DFT results

We ran r2SCAN meta-GGA on MgTiS3 [P1] (strained +1.5% in shear between [100] and [010]) and found that its nearest-neighbor distance averaged over all atoms is 2.371 angstrom, its minimum first-shell coordination distance d_min of Mg is 2.453 angstrom and its distance from magnesium to the furthest atom in its first coordination sphere is 2.675 angstrom.

When ordered In0.5Ga1.5O3 [Cm] is calculated with DFT (PBEsol) (remark: doubtful), the a is 11.46 angstrom and the unit-cell parameter c is 6.750 angstrom.

When CdC6 [P6/mmm] (under 1.5 GPa pressure) is calculated with PET-OMat-S (machine-learned potential), the volume per atom is 16.3 Å^3/atom.

When TiHf3C3N [R3m] is calculated with SevenNet-0 (machine-learned potential), the G_Hill is 131.6 GPa, the Young's modulus (Voigt–Reuss–Hill average) is 336.7 GPa, the elastic stiffness constant C11 is 433.4 GPa, the elastic stiffness constant C12 is 168.2 GPa, the elastic stiffness constant C13 is 175.3 GPa and the elastic stiffness constant C33 is 391.0 GPa.

When Nd2FeO4 [I4/mmm] is calculated with CHGNet 0.3.0 (machine-learned potential) (remark: without LO-TO splitting), the maximum zone-center phonon frequency (no LO-TO splitting) is 686 cm-1.

We ran DFT (PBEsol) on collinsite (Ca2MgH4P2O10) (+1% (001) biaxial strain) and found that its distance from calcium to the furthest atom in its first coordination sphere is 2.742 angstrom and its perpendicular strain ε_⊥ along the (001) normal is -0.608 %.

We ran PBE+D3(BJ) on BiSbTe3 [R-3m] ([1-100] axis strained by +3%, remaining dimensions unchanged) and found that its elastic strain energy is 6.694 meV/atom and its longitudinal stress in uniaxial tension (+) or compression (−) is 2.133 GPa.

When GeSiS2Se2 [C2] (ε_[001] = +0.5%, uniaxial) is calculated with DFT (PBEsol), the electron band mass is 0.55 m_0.

When Ga [I-43d] (+1.6% uniaxial strain along [111]) is calculated with SCAN, the D(E) averaged from about 0.2 eV below to about 0.2 eV above E_F is 0.380 states/eV per atom.

We ran DFT (PBEsol) on Au2CuInSn4 [Pmn21] (under 0.5 GPa pressure) and found that its distance from tin to the furthest atom in its first coordination sphere is 3.505 angstrom and its volumetric change is -0.703 %.

When CdCuAl2 [P-3m1] is calculated with PET-MAD-S 1.6 (machine-learned potential), the G_Hill is 29.01 GPa, the Young's modulus (Voigt–Reuss–Hill average) is 76.60 GPa, the elastic stiffness constant C11 is 135.9 GPa, the elastic stiffness constant C12 is 35.62 GPa, the elastic stiffness constant C13 is 40.40 GPa and the elastic stiffness constant C33 is 134.9 GPa.

We ran GLLB-SC on AuI [P42/ncm] and found that its hole effective mass (harmonic mean over directions) is 0.513 m_0.

We ran DFT (PBE) on matlockite-type SrFBr [P4/nmm] (-2% uniaxial strain along [110]) and found that its elastic strain energy is 1.391 meV/atom and its longitudinal stress in uniaxial tension (+) or compression (−) is -0.976 GPa.

We ran PBE+D3(BJ) on HfMoS4 [Pm] (+1% (001) biaxial strain) and found that its volume per atom is 19.1 Å^3/atom.

When Ca3NiReSe7 [I4mm] is calculated with DFT (PBEsol), the D(E) averaged from about 0.4 eV below to about 0.4 eV above E_F is 0.557 states/eV per atom.

We ran HSE06@PBE on zinc blende ZnS [F-43m] (ε_[110] = -1%, uniaxial) and found that its computed electronic band gap is 3.13 eV. In experiments on unstrained ZnS (β, F-43m), the band gap is 3.54 eV (300 K).

When LiMgHBr2 [P2/m] is calculated with PBEsol0, the computed electronic band gap is 5.42 eV.

When Hf2TiCN2 [I4mm] (+1% biaxial strain in the (001) plane, other dimensions held) is calculated with MACE-MPA-0 (machine-learned potential), the elastic strain energy is 4.683 meV/atom and the direction-averaged in-plane stress σ_ip (positive for tension) is 6.470 GPa.

We ran SevenNet-0 (machine-learned potential) on SnPb2O6 [C2/m] (remark: without LO-TO splitting) and found that its maximum zone-center phonon frequency (no LO-TO splitting) is 561 cm-1.

When rhombohedral lanthanum gallate (-1.5% (0001) biaxial strain) is calculated with PET-OMAD-S (machine-learned potential) (remark: without LO-TO splitting), the maximum zone-center phonon frequency (no LO-TO splitting) is 696 cm-1.

When La2BiF2Cl [P4mm] is calculated with PET-MAD-S 1.6 (machine-learned potential), the enthalpy of formation is -2.96 eV/atom.

We ran WC on MnFe4 [I4/mmm] (-1% biaxial strain in the (001) plane) (remark: doubtful) and found that its computed electronic band gap is 0.00 eV.

When Si2C3 [I-4m2] (ε_[001] = +1.2%, uniaxial) is calculated with GFN1-xTB (tight binding), the hole effective mass (harmonic mean over directions) is 0.978 m_0, the elastic strain energy is 1.416 meV/atom and the longitudinal stress in uniaxial tension (+) or compression (−) is 3.819 GPa.

When Cu5NiSn2 [Amm2] is calculated with PET-OMat-S (machine-learned potential), the enthalpy of formation is -0.03 eV/atom.

When hafnium silicate [Cmmm] is calculated with HSE06@PBE, the computed electronic band gap is 3.64 eV. In the lab, HfSiO4 (amorphous) shows a band gap of 6.0 eV.

When titanium dioxide [P3221] is calculated with MACE-MPA-0 (machine-learned potential), the K_0 is 34 GPa. In experiments on TiO2 (tetragonal), the bulk modulus is 206 GPa (293 K, polycrystal average from single-crystal data).

We ran DFT (PBE) on PdPtGeSi [Pm] (ε_[001] = -2.4%, uniaxial) and found that its volume per atom is 15.9 Å^3/atom.

When HfTiSe4 [P21/m] is calculated with PW91, the computed electronic band gap is 0.27 eV.

When ordered Ga0.75Al0.25P [Amm2] is calculated with DFT-LDA (remark: doubtful), the electron band mass is 0.39 m_0.

When TaWCo6 [P-6m2] (+2% (10-10) biaxial strain) is calculated with DFT (PBE) (remark: doubtful), the elastic strain energy is 12.55 meV/atom.

We ran DFT-LDA on ordered AlP0.5As0.5 [R3m] and found that its ε_s is 10.9.

When a free-standing 2D crystal of ordered W0.5Mo0.5S2 is calculated with MACE-MPA-0 (machine-learned potential), the lowest optical-branch frequency at the BZ center (negative for an imaginary mode) is 128.0 cm-1.